With PBEsol, we obtain for the Co-Ni-Ag compound Co2NiAg (space group P4/mmm) a lattice constant a of 3.577 Å and a unit cell dimension c of 3.751 Å.

With PBEsol, we obtain for the (100) surface of cesium rubidium osmium oxide CsRbOsO4 (space group I-4) (16.6 Å film) an EA of 3.4 eV.

With rev-vdW-DF2, we obtain for neutral Se(Ge) (site 6 of 6) in Ge6SSe4Te (space group P3m1) (48-atom cell) a calculated ε(lowest unoccupied) − ε(highest occupied) of 0.000 eV.

Calculations on Ru(Rh) in Sc-Rh-In compound Sc3Rh2In3 (space group P-62m) (1 in 6) with MS-PBEl yield a density of states within about 0.4 eV of the Fermi energy of 0.619 states/eV per atom.

With HSE06, we obtain for the (11-20) surface of barium niobium rhodium oxide BaNbRhO6 (space group P312) (7.9 Å film) an ionisation energy of 6.8 eV.

With optPBE-vdW, we obtain for the (001) surface of Ir-Pt compound IrPt8 (space group I4/mmm) (5.8 Å film) a density of states within about 0.2 eV of the Fermi energy of 1.719 states/eV per atom.

Calculations on a sheet of CaMnCl4 with HISS yield an ionisation energy of 8.7 eV.

Calculations on Ni substituting for Au in Pd2AuIn (space group P4/mmm) (1 in 8) with LDA yield a density of states within about 0.4 eV of the Fermi energy of 0.375 states/eV per atom.

With r2SCAN+SOC, we obtain for Zn(Ga) (next to 4 As) in GaAlAsSb (space group R3m) (1 in 8) a calculated max. energy gap near EF of 0.278 eV and a calculated ε(lowest unoccupied) − ε(highest occupied) of 0.000 eV.

With HSE06, we obtain for the (100) surface of calcium silver tin sulfide CaAg2SnS4 (space group I-42m) (6.1 Å film) a surface energy γ of 0.6 J/m^2.

With HSE06, we obtain for the ordered Sr0.375Ca0.625 (11-20) surface (space group R-3m) (4.0 Å film) (remark: doubtful: it includes the strain energy of another functional's geometry) a surface energy γ of 0.5 J/m^2.

Calculations on the W-Ta-Nb-Pt compound W3TaNb2Pt6 (space group C2/m) with SCAN (remark: doubtful: it includes the strain energy of another functional's geometry) yield a heat of formation of -0.6 eV per atom.

With HSE06, we obtain for BaHfAs2 (space group P63/mmc) (remark: doubtful: it includes the strain energy of another functional's geometry) a heat of formation of -1.2 eV per atom.

Calculations on the ordered In0.8Al0.2N (100) surface (space group I-4m2) (6.9 Å film) with HSE12 (remark: doubtful: the cells may differ in a second way, such as a distortion that only some of them made, so their differences needn't come from the stated change) yield a calculated electronic band gap of 1.7 eV.

Calculations on Cr(Mo) in potassium barium molybdenum oxide K2BaMo2O8 (space group R-3m) (1 in 4) with DD-RSH-CAM yield a calculated max. energy gap near EF of 6.819 eV and a calculated ε(lowest unoccupied) − ε(highest occupied) of 6.819 eV.

With HSE06, we obtain for Ni3ZnAl2 (space group P4/mmm) (remark: doubtful: it includes the strain energy of another functional's geometry) a heat of formation of -0.6 eV per atom.